First-principles data

CsHgCdF<sub>6</sub> (space group C2/m, No. 12) by r2SCAN shifted to the HSE06 gap => absorption coefficient at 589 nm from direct transitions 30 per μm
Y2OBr3 (space group C2/m) by r2SCAN+rVV10 shifted to the HSE06 gap => absorption coefficient at 589 nm from direct transitions 11 per μm
Ag3BiF7 (space group Cm) by r2SCAN shifted to the HSE06 gap => absorption coefficient at 589 nm from direct transitions 6.1 per μm
RbLiCuF<sub>6</sub> (space group Imma, No. 74) by r2SCAN shifted to the HSE06 gap => absorption coefficient at 589 nm from direct transitions 30 per μm
KAg<sub>5</sub>F<sub>8</sub> (space group P1, No. 1) by r2SCAN shifted to the HSE06 gap => absorption coefficient at 589 nm from direct transitions 30 per μm
SrV<sub>4</sub>O<sub>10</sub> (space group Cm, No. 8) by r2SCAN+U shifted to the HSE06 gap => absorption coefficient at 589 nm from direct transitions 16 per μm
KNaCuP (space group P21/m) by r2SCAN shifted to the HSE06 gap => absorption coefficient at 589 nm from direct transitions 7.8 per μm
Li4SnIrO6 (space group C2) by r2SCAN shifted to the HSE06 gap => absorption coefficient at 589 nm from direct transitions 29 per μm